Calculated properties

1. CoGaRuZr (F-43m): MACE-MPA-0 (machine-learned potential) bulk modulus 187 GPa
2. RbBr3 (R-3m): MACE-MPA-0 (machine-learned potential) mean atomic volume 53 Å³/atom
3. CoNiPt2 (P4/mmm): DFT-PBEsol average DOS within approximately ±0.2 eV of the Fermi level 1.194 states/eV per atom, Fermi velocity averaged over the Fermi surface 3.336 10⁵ m/s, spin polarisation of the electronic states near the Fermi level -45.58 %, maximum local spin moment 1.871 μ_B, orbital magnetic moment of the most magnetic element 0.070 μ_B
4. C12H8AuN5O3 (C2): rVV10 formation enthalpy 0.0 eV atom⁻¹